| Formula | Space group | Method | Result |
|---|---|---|---|
| Ce1 K1 P2 S6 | P21/c, no. 14 | r2SCAN | principal EFG component V_zz at the K site 0.74 ×10²¹ V/m²; asymmetry parameter η of the K EFG tensor 0.31; magnitude of C_Q(K) 1.08 MHz; highest NQR transition frequency for K 0.547 MHz |
| In1 Mg2 Ru1 | Imm2, no. 44 | r2SCAN | principal EFG component V_zz at the Ru site 4.65 ×10²¹ V/m²; asymmetry parameter η of the Ru EFG tensor 0.12; magnitude of C_Q(Ru) 51.8 MHz; highest NQR transition frequency for Ru 15.5 MHz; principal EFG component V_zz at the In site -7.92 ×10²¹ V/m²; asymmetry parameter η of the In EFG tensor 0.08 |
| Ag1 Gd1 O2 | P63/mmc, no. 194 | r2SCAN | principal EFG component V_zz at the Ag site -20.9 ×10²¹ V/m²; asymmetry parameter η of the Ag EFG tensor 0.00; principal EFG component V_zz at the Gd site 24.5 ×10²¹ V/m²; asymmetry parameter η of the Gd EFG tensor 0.00; magnitude of C_Q(Gd) 753 MHz; highest NQR transition frequency for Gd 376 MHz |
| Ni2 Pd4 Pt3 | C2/m, no. 12 | r2SCAN | principal EFG component V_zz at the Ni site 2.67 ×10²¹ V/m²; asymmetry parameter η of the Ni EFG tensor 0.17; magnitude of C_Q(Ni) 10.5 MHz; highest NQR transition frequency for Ni 5.26 MHz |
| Ce2 Cs3 S6 Tl1 | C2/m, no. 12 | r2SCAN+rVV10 | principal EFG component V_zz at the Tl site 14.2 ×10²¹ V/m²; asymmetry parameter η of the Tl EFG tensor 0.38 |
| Mg1 Pd2 | C2/m, no. 12 | r2SCAN | principal EFG component V_zz at the Mg site 0.34 ×10²¹ V/m²; asymmetry parameter η of the Mg EFG tensor 0.43; magnitude of C_Q(Mg) 1.62 MHz; highest NQR transition frequency for Mg 0.471 MHz |
| La3 O12 Sc5 | Ia-3d, no. 230 | r2SCAN | principal EFG component V_zz at the La site 8.18 ×10²¹ V/m²; asymmetry parameter η of the La EFG tensor 0.80; magnitude of C_Q(La) 40.7 MHz; highest NQR transition frequency for La 8.13 MHz; principal EFG component V_zz at the O site -1.08 ×10²¹ V/m²; asymmetry parameter η of the O EFG tensor 0.83 |
| Au6 Pd1 Zn8 | R-3, no. 148 | r2SCAN | principal EFG component V_zz at the Pd site 2.38 ×10²¹ V/m²; asymmetry parameter η of the Pd EFG tensor 0.00; magnitude of C_Q(Pd) 37.9 MHz; highest NQR transition frequency for Pd 11.4 MHz |
| BaFeP2O7 | P21/c | r2SCAN+U | principal EFG component V_zz at the Ba site -8.30 ×10²¹ V/m²; asymmetry parameter η of the Ba EFG tensor 0.73; magnitude of C_Q(Ba) 47.4 MHz; highest NQR transition frequency for Ba 25.7 MHz; principal EFG component V_zz at the Fe site 12.0 ×10²¹ V/m²; asymmetry parameter η of the Fe EFG tensor 0.81 |
| Sr2PdIn7 | P-4m2 | r2SCAN | principal EFG component V_zz at the Sr site -1.95 ×10²¹ V/m²; asymmetry parameter η of the Sr EFG tensor 0.59; magnitude of C_Q(Sr) 14.4 MHz; highest NQR transition frequency for Sr 2.33 MHz; principal EFG component V_zz at the Pd site -1.29 ×10²¹ V/m²; asymmetry parameter η of the Pd EFG tensor 0.00 |
| SrCu | P63/mmc | r2SCAN+rVV10 | principal EFG component V_zz at the Sr site -1.17 ×10²¹ V/m²; asymmetry parameter η of the Sr EFG tensor 0.00; magnitude of C_Q(Sr) 8.65 MHz; highest NQR transition frequency for Sr 1.44 MHz |
| Pt2 Rh8 Sn1 | C2/m, no. 12 | r2SCAN | principal EFG component V_zz at the Sn site 1.68 ×10²¹ V/m²; asymmetry parameter η of the Sn EFG tensor 0.62 |
| TeSeO4 | Cc | r2SCAN | principal EFG component V_zz at the Te site -47.7 ×10²¹ V/m²; asymmetry parameter η of the Te EFG tensor 0.16; principal EFG component V_zz at the Se site -35.7 ×10²¹ V/m²; asymmetry parameter η of the Se EFG tensor 0.05 |
| Ag1 In1 Mo1 O5 | C2/c, no. 15 | r2SCAN | principal EFG component V_zz at the Mo site 4.33 ×10²¹ V/m²; asymmetry parameter η of the Mo EFG tensor 0.27; magnitude of C_Q(Mo) 2.30 MHz; highest NQR transition frequency for Mo 0.682 MHz |
| Cl6 K2 Sn1 Sr1 | R3, no. 146 | r2SCAN+rVV10 | principal EFG component V_zz at the Sr site 1.13 ×10²¹ V/m²; asymmetry parameter η of the Sr EFG tensor 0.00; magnitude of C_Q(Sr) 8.35 MHz; highest NQR transition frequency for Sr 1.39 MHz; principal EFG component V_zz at the Sn site 0.59 ×10²¹ V/m²; asymmetry parameter η of the Sn EFG tensor 0.00 |
| Al2 Ni5 Sc1 | I4/mmm, no. 139 | r2SCAN | principal EFG component V_zz at the Sc site -0.33 ×10²¹ V/m²; asymmetry parameter η of the Sc EFG tensor 0.00; magnitude of C_Q(Sc) 1.76 MHz; highest NQR transition frequency for Sc 0.377 MHz; principal EFG component V_zz at the Al site -0.35 ×10²¹ V/m²; asymmetry parameter η of the Al EFG tensor 0.00 |
| Ce1 Lu3 Ru3 | R3m, no. 160 | r2SCAN | principal EFG component V_zz at the Lu site 20.9 ×10²¹ V/m²; asymmetry parameter η of the Lu EFG tensor 0.42; magnitude of C_Q(Lu) 1766 MHz; highest NQR transition frequency for Lu 371 MHz; principal EFG component V_zz at the Ru site 13.1 ×10²¹ V/m²; asymmetry parameter η of the Ru EFG tensor 0.23 |
| Ba2Au2Ge | C2/m | r2SCAN | principal EFG component V_zz at the Ge site -8.52 ×10²¹ V/m²; asymmetry parameter η of the Ge EFG tensor 0.30; magnitude of C_Q(Ge) 40.4 MHz; highest NQR transition frequency for Ge 6.69 MHz |
| Bi1 Cl6 Rh1 | C2, no. 5 | r2SCAN+rVV10 | principal EFG component V_zz at the Bi site 14.3 ×10²¹ V/m²; asymmetry parameter η of the Bi EFG tensor 0.27; magnitude of C_Q(Bi) 145 MHz; highest NQR transition frequency for Bi 24.1 MHz; principal EFG component V_zz at the Rh site -1.04 ×10²¹ V/m²; asymmetry parameter η of the Rh EFG tensor 0.91 |
| Cu3 Mg2 Pd4 | C2/m, no. 12 | r2SCAN | principal EFG component V_zz at the Mg site 0.50 ×10²¹ V/m²; asymmetry parameter η of the Mg EFG tensor 0.50; magnitude of C_Q(Mg) 2.39 MHz; highest NQR transition frequency for Mg 0.686 MHz |
| Ga1 Mo1 O6 Sc1 | P42nm, no. 102 | r2SCAN | principal EFG component V_zz at the Sc site 2.09 ×10²¹ V/m²; asymmetry parameter η of the Sc EFG tensor 0.96; magnitude of C_Q(Sc) 11.1 MHz; highest NQR transition frequency for Sc 2.14 MHz; principal EFG component V_zz at the Ga site 2.44 ×10²¹ V/m²; asymmetry parameter η of the Ga EFG tensor 0.58 |
| Al1 Cu4 Zr1 | P6/mmm, no. 191 | r2SCAN | principal EFG component V_zz at the Zr site -7.60 ×10²¹ V/m²; asymmetry parameter η of the Zr EFG tensor 0.00; magnitude of C_Q(Zr) 32.3 MHz; highest NQR transition frequency for Zr 9.70 MHz; principal EFG component V_zz at the Cu site 4.26 ×10²¹ V/m²; asymmetry parameter η of the Cu EFG tensor 0.00 |
| CaNi6B4 | P-3m1 | r2SCAN | principal EFG component V_zz at the Ca site 3.81 ×10²¹ V/m²; asymmetry parameter η of the Ca EFG tensor 0.00; magnitude of C_Q(Ca) 3.76 MHz; highest NQR transition frequency for Ca 0.805 MHz; principal EFG component V_zz at the Ni site -1.72 ×10²¹ V/m²; asymmetry parameter η of the Ni EFG tensor 0.74 |
| double perovskite Sr2DySbO6 | - | r2SCAN | principal EFG component V_zz at the Sr site -4.66 ×10²¹ V/m²; asymmetry parameter η of the Sr EFG tensor 0.42; magnitude of C_Q(Sr) 34.4 MHz; highest NQR transition frequency for Sr 5.65 MHz; principal EFG component V_zz at the Sb site 0.82 ×10²¹ V/m²; asymmetry parameter η of the Sb EFG tensor 0.90 |